- Ge4Se3S (No. 2), Ag interstitial, ordered alloy: DD-RSH-CAM nearest-neighbour Ag–Ge distance, charge state +1 2.49 Å, nearest-neighbour Ag–S distance, charge state -1 2.50 Å